DFT-HSE06 run on β-trisilicon tetranitride, hydrogen interstitial defect next to a missing nitrogen atom (Hᵢ–v_N), charge +1, spin 1/2, on the N site with 3 Si at a mean 1.73 Å, about Cs symmetry, nucleus: Si with 1 H at 1.54 Å and 3 N at 1.70 to 1.71 Å, 3.38 Å from the atom with the most spin (remark: this charge is never the stable one) finished: spin density integrated over the atom's Voronoi cell = 0.083 electrons, atomic s spin population ρs (PAW sphere) = 0.028 electrons, p-projected spin magnetization within the atom's PAW sphere = 0.065 electrons, d-orbital spin population in the atom's PAW sphere = 0.014 electrons
harmonic transition-state theory on optB88-vdW//rev-vdW-DF2 run on elementary step *SiClF₂ → *SiF₂ + *Cl on the Si/Ti-terminated (131) facet of TiSi₂ (C54 structure, a < b < c) (remark: the same calculation in rev-vdW-DF2 missed its lab check on barriers) finished: log10(kf/s⁻¹) at 200 °C = 12.3, log10(kf/s⁻¹) at 300 °C = 12.3, log10(kf/s⁻¹) at 400 °C = 12.3, log10 of the reverse rate constant in s⁻¹ at 300 °C, per site at unit coverages = 6.8
DD-PBE0 run on an interstitial O2 molecule in amorphous In-Ga oxide (In:Ga = 1:1), at a site beside a void where it rests at charge 0 as a triplet O2 molecule, with O bonded to In at 2.43 Å, and O bonded to In at 2.42 Å, Fermi level at the conduction band minimum, against O2 gas (remark: a learned potential made the glass; not checked against measurements, and a related check on crystals missed; without dispersion; one site in one model) finished: E^f (q = 0) = 1.89 eV, E^f (q = -1) = 0.55 eV, E^f (q = -2) = 0.00 eV
r2SCAN+rVV10 run on bulk LaF3 in P-3c1, etch reaction LaF3(s) + pyridine(g) → LaF3(py)(g) (py = pyridine) finished: overall reaction energy, normalised to the number of atoms removed = 3.51 eV
r2SCAN+rVV10 run on iPrOH adsorbed on bare RuO2(110), coverage 0.85 per nm², intact (remark: the slab's magnetism is unchecked; the slab's magnetism is probably much exaggerated) finished: shortest interfacial O-Ru bond, adsorbate O to substrate Ru = 2.13 Å, d_min(H···O) of O-H···O hydrogen bonds, adsorbate H to acceptor = 1.88 Å, largest C-O bond length change upon adsorption = 0.029 Å, largest O-H bond length change upon adsorption = 0.028 Å, largest C-H bond length change upon adsorption = 0.015 Å
r2SCAN ΔSCF on r2SCAN+rVV10 geometries run on pristine ruthenium (0001) substrate, C atom (in CH3N; bonded to 3 H and N) of the adsorbed product of the step NMe2* → NMe* + CH3* (earlier: NMe2 is adsorbed alone), surface coverage 0.99 nm⁻² (remark: not checked against measurements; the product may have lower forms) finished: core-level C 1s binding-energy shift (relative to C bonded to 3 H and N in gaseous HNMe2, after adding the adsorbate-free surface's work function) = -1.19 eV, initial-state part of the C 1s shift (relative to C bonded to 3 H and N in gaseous HNMe2, after adding the adsorbate-free surface's work function) = 1.51 eV, final-state (screening) part of the C 1s shift (relative to C bonded to 3 H and N in gaseous HNMe2, after adding the adsorbate-free surface's work function) = -2.70 eV
LAK on r2SCAN geometries run on amorphous In-Ga-Zn-O (In:Ga:Zn = 10:1:1), In atom (bonded to 5 O; 3.85 Å from the defect) at an O vacancy holding one H (charge +1; as H on metal; the missing O was bonded to 3 In and 1 Zn; nearest metals In at 2.1 Å, In at 2.2 Å, Zn at 2.4 Å, In at 2.8 Å and In at 3.4 Å) (remark: such values missed their lab check, which had only other elements; a learned potential made the glass) finished: C_Q (e²qQ/h) of ¹¹⁵In = 197 MHz
transition-state theory on HSE06-D3(BJ)//r2SCAN+rVV10 run on H/InN(0001), with the reaction site excluded from the H coverage, reaction Al(CH3)3(g) + NH2* → NH(Al(CH3)2)* + CH4(g) (exchange with a surface group; the two bonds swap partners) at a surface In atom, three-quarters of the surface atoms H-terminated, an adjacent In among them, A = 1.30 nm² per cell (remark: not checked against measurements; other bonds change too; the surface rearranged as it relaxed) finished: log10(rate/s⁻¹) per free site from the gas at 1 Torr, 400 °C = 2.7, log10(rate/s⁻¹) per free site from the gas at 1 Torr, 550 °C = 2.3, log10(rate/s⁻¹) per free site from the gas at 1 Torr, 700 °C = 2.1
DFT-r2SCAN run on interstitial C at the coincidence interface of B20 CoSi(001) with Ti(0001), solute coverage 1 atom per 1.15 nm², 6:15 coincidence cell, 0° rotation, Ti strained 3.4% and -0.5% (remark: this method missed its lab check; an idealized interface, with no sites tried inside the Ti; the partner has distorted; the host has moments that may be an artifact; the interface was relaxed in a higher electronic state; a lower, rearranged form isn't counted; the conductor would break within itself first) finished: solute-induced change in the work of separation per solute atom in the Rice-Wang model, solute on the Ti side after fracture (negative = embrittling) = 0.02 eV, W_sep(segregated) − W_sep(clean), solute on the Ti free surface = 0.00 J/m2
rev-vdW-DF2//r2SCAN+rVV10 run on initially bare anatase TiO2(101), after replacing 1.7 O per nm² by S, reaction O(surface) + H2S(g) → S(surface) + H2O(g), in-plane supercell area: 1.16 nm2 (remark: not checked against measurements) finished: mean energy of reaction for building up this coverage from zero = 0.22 eV, coverage-averaged reaction energy, 0.9 nm⁻² → this coverage = 0.21 eV
DFT-PBEsol run on HfO₂ (polar orthorhombic, No. 29) doped with Lu and Ta on 6.25% and 6.25% of the cation sites respectively, stress-free cell, one SQS of composition Hf₂₈Lu₂Ta₂O₆₄, uniform +P to -P reversal, polar ↔ spacer layers (remark: not checked against measurements; another path to the same state is lower) finished: energy barrier to polarisation reversal, ΔEb = 81.5 meV per formula unit
rev-vdW-DF2//r2SCAN+rVV10 run on TiN(100) (clean surface), reaction Mo(PhEt)2 → Mo(PhEt)* + PhEt* (Mo(PhEt)2 = bis(ethylbenzene)molybdenum) at a full inhibitor layer of aniline (bound by aniline → C6H6N* + ½ H2; 4.5 per nm²), less one molecule per cell,, 1.78 nm² periodic slab model (remark: not checked against measurements; from a constrained structure, not a true saddle) finished: energy barrier with respect to the adsorbed state = 5.40 eV
RPBE on rescaled r2SCAN geometries run on copper in #225, free-standing 5.06 nm thick (110) film, 40 monolayers finished: density of states at the Fermi level = 0.333 states/(eV atom)
optB88-vdW//rev-vdW-DF2 run on opening of the adsorbed cyclo[CCCHCHCH] ring into CCHCHCHC* on Al-terminated Al₃Ta(110) (remark: the same calculation in rev-vdW-DF2 missed its lab check) finished: activation energy (Ea) relative to the adsorbed reactant state = 0.73 eV
r2SCAN+rVV10 run on bare (0001) surface of α-Al₂O₃, top Al atom (originally bonded to 3 O) carrying 2 OiPr (the surface has 2 H on its O atoms), in-plane supercell area: 1.37 nm2 finished: atomic charge of Al from Bader analysis = 2.58 e, total Bader charge on the ligands = -1.73 e, Δz of the Al atom (positive outward) = 0.96 Å, minimum Al-surface bond length = 1.78 Å, no. of Al-surface bonds left = 3
transition-state theory on optB88-vdW//r2SCAN+rVV10 run on a-HfO₂ with an OH site density of 6.7 sites/nm², reaction SiPh(OMe)3 → SiPh(OMe)2* + OMe* (SiPh(OMe)3 = trimethoxy(phenyl)silane), supercell area 1.19 nm², p_gas = 10 Pa (remark: r2SCAN+rVV10 missed its lab check on sticking probabilities; a lower path may exist; a proton moves first, over the path's highest saddle; includes a surface proton's move; one patch of a glass that a learned potential made; other bonds change too; the product can fall back, so it assumes a further step that takes 1 s) finished: log10(r_net / s⁻¹) per site at 150 °C, competing reactions neglected = 1.1, log10(r_net / s⁻¹) per site at 250 °C, competing reactions neglected = -1.4, log10(r_net / s⁻¹) per site at 350 °C, competing reactions neglected = -3.8, log10(r_net / s⁻¹) per site at 450 °C, competing reactions neglected = -5.6
r2SCAN-D4//ωB97X-D3(BJ) run on product-side complex on the gas-phase ligand-exchange pathway from Rh(CH₂CHCH₂)₃ + SiCl₄ to Rh(CH₂CHCH₂)₂Cl + SiCl₃CH₂CHCH₂, singlet state (remark: not checked against measurements) finished: H_rel (298 K, separated reactants as zero) = -32.0 kJ/mol
r2SCAN molecular dynamics run on HCl-modified H:Si₀.₅Ge₀.₅(100)-(2×1) (1.6 added HCl/nm², originally one H per dimer atom), recoil ejection of Cl from the surface, outermost Cl coordinated to 1 Si of the surface, kicked straight out along the normal, lateral cell area 1.22 nm², 0 K (remark: not checked against measurements) finished: estimated outward kinetic energy of the ejected Cl atom after a recoil of 4.934 eV = 0.15 eV, estimated outward kinetic energy of the ejected Cl atom after a recoil of 6.085 eV = 1.50 eV
DFT-r2SCAN run on indium monoarsenide in #216, slip by 1/2[1-10] on (111), shuffle set (remark: not checked against measurements) finished: unstable stacking-fault energy, relaxed only along the normal = 869 mJ/m², normalised shear displacement at the peak of the γ-line, out-of-plane relaxation only = 0.5, peak restoring shear stress from the GSFE curve, normal-only relaxation = 6.76 GPa
RPBE on r2SCAN+rVV10 geometries run on single Na atom on a free-standing 1H-MoS₂ sheet one layer thick, with one S vacancy on its upper face, stretched 4% biaxially (remark: not checked against measurements) finished: Eb(top→bottom) through the sheet, referenced to the landing site = 5.11 eV, ΔE‡ for upward passage through the sheet, relative to the landing site on the lower face = 4.87 eV
r2SCAN+rVV10//rev-vdW-DF2 run on C₂H₆ adspecies on the Si termination of CoSi₂(111) (remark: the same calculation in rev-vdW-DF2 missed its lab check) finished: surface binding energy of the adsorbate, Eb (negative if bound) = -0.21 eV, reaction energy of formation from gaseous CH₄ and gaseous H₂ = 0.60 eV
r2SCAN-D4//ωB97X-D3(BJ) run on product complex of the gas-phase protolysis RhCp(CO)2 + CH3OH → Rh(CH3O)(CO)2 + CpH, singlet state (remark: not checked against measurements) finished: H_rel (298 K, separated reactants as zero) = 58.2 kJ/mol
scalar-relativistic PBE0 run on isolated neutral O–Ga atom pair, lowest-energy state found, with respect to the isolated atoms (remark: not checked against measurements) finished: two-body interaction energy at 1.5 Å separation = -3.341 eV
scalar-relativistic r2SCAN run on isolated neutral Br–Ir atom pair, for the lowest state found, signed by the polarity of the iridium end finished: dipole moment at a separation of 0.8 Å = -1.43 D, dipole moment at a separation of 0.9 Å = -0.40 D, dipole moment at a separation of 1 Å = -1.08 D, dipole moment at a separation of 1.1 Å = -0.96 D, dipole moment at a separation of 1.2 Å = -0.36 D, dipole moment at a separation of 1.3 Å = 0.00 D